1. tetragonal ZnRh2NiC in P4/mmm, #123: hybrid DFT (HSE06) (remark: without LO-TO splitting) highest zone-center phonon frequency 522 cm⁻¹
2. monoclinic Zn2Y2Cu2As3P in Cm, #8: DFT (PBEsol) formation energy -0.71 eV per atom
3. tetragonal YScIn2N4 in I4/mmm, #139, at 8 GPa: hybrid DFT (HSE06) lowest optical phonon at the zone centre (negative if imaginary) 138.1 cm⁻¹
4. In3GaSe3S in Cm, +0.5% uniaxial strain along [001]: r2SCAN+D3(BJ) lowest optical phonon at the zone centre (negative if imaginary) 44.51 cm⁻¹
5. Ga2AsSb in P3m1, at 6 GPa: DFT (r2SCAN) change in volume -7.984 %
6. monoclinic GaAl3P2Sb2 in Cm, #8: hybrid DFT (HSE06) volume 24.5 Å³ per atom
7. YAlO3 in P21/m: DFT (r2SCAN) hole mass (harmonic mean over directions) 1.893 m_e, shear modulus (Hill average) 61.56 GPa, Young's modulus (Hill average) 161.8 GPa, Poisson's ratio (Hill average) 0.314, longitudinal speed of sound in a polycrystal 7.466 km/s [experimental value: YAlO3 (perovskite structure, Pnma): longitudinal speed of sound 8.12 km/s (polycrystal)]
8. tetragonal Fr2AgBiBr2Cl4 in I4/mmm, #139: GAM mean electron effective mass 0.37 electron masses